First-principles data

DFT (PBEsol) run on MgZnSe2 (space group P-4m2) finished: volume = 24 Å³/atom
hybrid DFT (HSE06) run on orthorhombic Co₂ZnSi (space group Cmmm, No. 65) finished: density of states within about 0.4 eV of the Fermi level = 0.355 states/eV per atom
optB88-vdW run on rhombohedral Al₆GaN₃As₄ (space group R3m, No. 160) finished: density of states within about 0.4 eV of the Fermi level = 0.070 states/eV per atom
hybrid DFT (HSE06) run on tetragonal MgTaAu₂ (space group I4/mmm, No. 139) (remark: doubtful: it includes the strain energy of another functional's geometry) finished: formation energy = -0.1 eV/atom
DFT (r2SCAN) run on RhIn (space group P213) finished: formation energy = -0.4 eV/atom
DFT (r2SCAN) run on orthorhombic Nb₃MoRu₂ (space group Cmmm, No. 65) finished: volume = 16 Å³/atom
DFT (PBEsol) run on orthorhombic ordered Co₂Ga₀.₅Al₀.₅Sn (space group Pmmm, No. 47) (remark: doubtful: two programs disagree under PBEsol) finished: energy of mixing from Co4GaAl3 and Co4GaSn3 in the Pmmm structure = 22.96 meV/atom
hybrid DFT (HSE06) run on rhombohedral Sn₆PbSi₃ (space group R3m, No. 160) finished: density of states within about 0.2 eV of the Fermi level = 0.083 states/eV per atom
DFT-LDA run on Ir2CoNiCu2Al6 (space group I4mm) (remark: doubtful: it includes the strain energy of another functional's geometry) finished: energy of mixing from IrCoCuAl3 and IrNiCuAl3 in the P4mm structure = -0.841 meV/atom
DFT-LDA run on CsIF6 (space group R-3) (remark: doubtful: it includes the strain energy of another functional's geometry) finished: formation energy = -2.3 eV/atom
DFT-LDA run on trigonal CaLaPd₂As₂ (space group P3̄m1, No. 164) finished: density of states within about 0.2 eV of the Fermi level = 0.313 states/eV per atom
hybrid DFT (HSE06) run on trigonal ordered Cd₁.₅Hg₀.₅BeTe₃ (space group P3m1, No. 156) (remark: without LO-TO splitting) finished: highest zone-center phonon frequency = 483 cm-1
DFT (PBEsol) run on cubic MgYPdGa (space group F4̄3m, No. 216) finished: elastic constant C44 = 38.80 GPa, Drude plasma energy (mean over directions) = 5.462 eV, resistivity times mean free path, ρλ (mean over directions) = 11.01 10⁻¹⁶ Ω m², Poisson's ratio (Hill average) = 0.348, longitudinal speed of sound in a polycrystal = 4.380 km/s, transverse speed of sound in a polycrystal = 2.115 km/s
DFT (PBEsol) run on CaPd2PAs (space group I4mm) finished: volume = 17 Å³/atom
r2SCAN+rVV10 run on AlTe (space group R-3m), +1.5% biaxial strain in the (0001) plane finished: calculated band gap = 1.2 eV
DFT (PBEsol) run on tetragonal HfNb₂Pt (space group P4₂/mmc, No. 131) finished: formation energy = -0.5 eV/atom
DFT-LDA run on hexagonal Co₃Si (space group P6₃/mmc, No. 194), (101̄0) in-plane biaxial strain of +2% finished: volume = 10 Å³/atom
r2SCAN+rVV10 run on ScAgZrS4 (space group Imma) finished: formation energy = -1.7 eV/atom
PET-MAD-S 1.6+D3(BJ) (machine-learned potential) run on tetragonal K₂InH₅ (space group P4/mmm, No. 123) finished: shear modulus (Hill average) = 10.09 GPa, Young's modulus (Hill average) = 24.97 GPa, elastic constant C11 = 27.40 GPa, elastic constant C12 = 3.18 GPa, elastic constant C13 = 9.44 GPa, elastic constant C33 = 54.44 GPa
DFT (PBEsol) run on rhombohedral ordered MgS₀.₂Se₀.₂Te₀.₆ (space group R3m, No. 160), -0.8% [0001] uniaxial strain (remark: without LO-TO splitting) finished: highest zone-center phonon frequency = 366 cm-1
DFT (r2SCAN) run on MgHgSi2P4 (space group I-4) (remark: without LO-TO splitting) finished: highest zone-center phonon frequency = 479 cm-1
HISS run on NiGe (space group P4/nmm), -1.5% biaxial strain in the (110) plane (remark: without LO-TO splitting) finished: highest zone-center phonon frequency = 313 cm-1
PET-OMat-S (machine-learned potential) run on hexagonal TiIrGe (space group P6̄m2, No. 187), +0.75% [0001] uniaxial strain finished: lowest optical phonon at the zone centre (negative if imaginary) = 104.4 cm⁻¹
DD-RSH-CAM run on InGaS2Se (space group Cm) finished: calculated smallest direct gap = 1.916 eV
PET-MAD-S 1.6 (machine-learned potential) run on cubic SrHfIrAl (space group F4̄3m, No. 216) finished: bulk modulus = 117 GPa
r2SCAN+SOC run on orthorhombic SnSi₄C (space group Imm2, No. 44) finished: formation energy = 0.4 eV/atom
DFT (PBEsol) run on hexagonal ZrZnSn (space group P6₃/mmc, No. 194) finished: formation energy = -0.3 eV/atom
DFT (PBEsol) run on KGaGeSe4 (space group I-4) finished: bulk modulus = 18 GPa
DFT (PBEsol) run on orthorhombic ordered Hg₀.₂₅Cd₀.₇₅O (space group Pmmm, No. 47), +1.5% [010] uniaxial strain (remark: without LO-TO splitting) finished: highest zone-center phonon frequency = 390 cm-1
DFT (r2SCAN) run on Nb3CN2 (space group Cm) finished: volume = 11 Å³/atom
DFT (PBEsol) run on half-Heusler VCoGe (remark: without LO-TO splitting) finished: highest zone-center phonon frequency = 301 cm-1
rVV10 run on monoclinic N₂S₃O₂ (space group C2/c, No. 15), at 2 GPa finished: lowest optical phonon at the zone centre (negative if imaginary) = 39.00 cm⁻¹